thermal atomic layer deposition of Rh on the (111) face of rhodium from (η4-buta-1,3-diene)(η5-cyclopentadienyl)rhodium(I) and then (CH3)2NNH2, doses: 10 Pa for 2 s then 100 Pa for 10 s, with 5 s purges | a mean-field microkinetic model on rev-vdW-DF2 (worse than guessing on published processes) (remark: this model missed its lab check; the precursor already loosens a ligand as it lands; the model has no sink for the precursor's carbon, so any that stays limits growth; self-limited growth, with solid C favoured) | net Rh growth per cycle (400 °C) 0.63 atoms/nm²